Formula & Symmetry & Case & Functional & Result \\
\hline
RhSi & No. 62 & Re at the Rh position (ReRh) & DFT (r2SCAN) & partial charge on rhenium from Bader analysis -0.54 e; atomic magnetic moment of rhenium 0 μB; relaxation volume ΔV$_{rel}$ 1.3 Å3; shortest rhenium-silicon distance 2.43 Å; shortest rhenium-rhodium distance 2.88 Å \\
CoSi$_2$ & No. 225 & (111) cleavage with Re replacing Co atoms at the fracture plane, fluorite prototype, 2.05 Re/nm² or 1 per 4 primitive cells in the plane, uncharged cell, cleavage between planes with d = 1.53 Å, Si outermost on both fracture surfaces, Re on the surface once the cleaved slab is relaxed & DFT (r2SCAN) & partial charge on rhenium from Bader analysis -0.96 e; shortest rhenium-silicon distance 2.441 Å; z(Re) − z(topmost host atom) -0.59 Å \\